First-principles data

crystal & symmetry & theory & result \\
\hline
Sr6Rh2Ag & P-31m & r²SCAN & field gradient Vzz (Sr) 4.56 ×10²¹ V/m²; field gradient's asymmetry (Sr) 0.60; quadrupole coupling size (Sr) 33.6 MHz; highest NQR line (Sr) 5.44 MHz; field gradient Vzz (Rh) -0.52 ×10²¹ V/m²; field gradient's asymmetry (Rh) 0.00 \\
BaCrF$_{5}$ & P2$_{1}$2$_{1}$2$_{1}$, no. 19 & r²SCAN+U & field gradient Vzz (Ba) -3.64 ×10²¹ V/m²; field gradient's asymmetry (Ba) 0.49; quadrupole coupling size (Ba) 20.7 MHz; highest NQR line (Ba) 10.8 MHz; field gradient Vzz (Cr) -2.49 ×10²¹ V/m²; field gradient's asymmetry (Cr) 0.13 \\
Sc$_{3}$Se$_{3}$S & I4$_{1}$32, no. 214 & r²SCAN & field gradient Vzz (S) -0.17 ×10²¹ V/m²; field gradient's asymmetry (S) 0.00; quadrupole coupling size (S) 0.289 MHz; highest NQR line (S) 0.145 MHz \\
CaMg8 & I4/mmm & r²SCAN & field gradient Vzz (Ca) -0.41 ×10²¹ V/m²; field gradient's asymmetry (Ca) 0.00; quadrupole coupling size (Ca) 0.401 MHz; highest NQR line (Ca) 0.086 MHz \\
Sr$_{3}$Cu$_{2}$O$_{7}$ & I4/mmm, no. 139 & r²SCAN & field gradient Vzz (Cu) 2.81 ×10²¹ V/m²; field gradient's asymmetry (Cu) 0.00; quadrupole coupling size (Cu) 14.9 MHz; highest NQR line (Cu) 7.47 MHz \\
alpha-Na$_{3}$PO$_{4}$ & P$\bar{4}$2$_{1}$c, no. 114 & r²SCAN & field gradient Vzz (P) 0.57 ×10²¹ V/m²; field gradient's asymmetry (P) 0.87 \\
SrCr(PO$_{4}$)$_{2}$ & P$\bar{1}$, no. 2 & r²SCAN+U & field gradient Vzz (Sr) -4.19 ×10²¹ V/m²; field gradient's asymmetry (Sr) 0.80; quadrupole coupling size (Sr) 30.9 MHz; highest NQR line (Sr) 4.87 MHz; field gradient Vzz (Cr) 6.90 ×10²¹ V/m²; field gradient's asymmetry (Cr) 0.40 \\
Y$_{3}$ScPd$_{12}$ & P4/mmm, no. 123 & r²SCAN & field gradient Vzz (Sc) -0.13 ×10²¹ V/m²; field gradient's asymmetry (Sc) 0.00; quadrupole coupling size (Sc) 0.703 MHz; highest NQR line (Sc) 0.151 MHz \\
RbTlSnS$_{3}$ & Cmcm, no. 63 & r²SCAN+rVV10 & field gradient Vzz (Sn) -14.7 ×10²¹ V/m²; field gradient's asymmetry (Sn) 0.66 \\
monoclinic Ag2HgSnSeS3 & No. 8 & r²SCAN+rVV10 & field gradient Vzz (Ag) -5.42 ×10²¹ V/m²; field gradient's asymmetry (Ag) 0.96; field gradient Vzz (Sn) -0.98 ×10²¹ V/m²; field gradient's asymmetry (Sn) 0.54; field gradient Vzz (Se) -25.9 ×10²¹ V/m²; field gradient's asymmetry (Se) 0.86 \\
Fe$_{4}$Co$_{8}$AlSi$_{3}$ & R$\bar{3}$m, no. 166 & r²SCAN & field gradient Vzz (Al) 0.26 ×10²¹ V/m²; field gradient's asymmetry (Al) 0.00; quadrupole coupling size (Al) 0.917 MHz; highest NQR line (Al) 0.275 MHz \\
PdPt$_{2}$Cu$_{5}$ & I4/mmm, no. 139 & r²SCAN & field gradient Vzz (Pd) 1.69 ×10²¹ V/m²; field gradient's asymmetry (Pd) 0.00; quadrupole coupling size (Pd) 26.9 MHz; highest NQR line (Pd) 8.08 MHz \\
Ag$_{3}$IrBr$_{8}$ & R$\bar{3}$m, no. 166 & r²SCAN+rVV10 & field gradient Vzz (Ag) -2.20 ×10²¹ V/m²; field gradient's asymmetry (Ag) 0.83 \\
YCoS$_{3}$ & Pnma, no. 62 & r²SCAN & field gradient Vzz (Y) 2.67 ×10²¹ V/m²; field gradient's asymmetry (Y) 0.58; field gradient Vzz (Co) -2.06 ×10²¹ V/m²; field gradient's asymmetry (Co) 0.09; quadrupole coupling size (Co) 20.9 MHz; highest NQR line (Co) 4.47 MHz \\
RbAgHfTe$_{3}$ & P2$_{1}$/m, no. 11 & r²SCAN+rVV10 & field gradient Vzz (Rb) -1.85 ×10²¹ V/m²; field gradient's asymmetry (Rb) 0.06; quadrupole coupling size (Rb) 5.98 MHz; highest NQR line (Rb) 2.99 MHz; field gradient Vzz (Ag) -0.80 ×10²¹ V/m²; field gradient's asymmetry (Ag) 0.83 \\
C$_{11}$H$_{14}$BCoF$_{4}$ & Cc, no. 9 & r²SCAN+rVV10 & field gradient Vzz (Co) 13.4 ×10²¹ V/m²; field gradient's asymmetry (Co) 0.59; quadrupole coupling size (Co) 136 MHz; highest NQR line (Co) 28.0 MHz; field gradient Vzz (B) 0.05 ×10²¹ V/m²; field gradient's asymmetry (B) 0.58 \\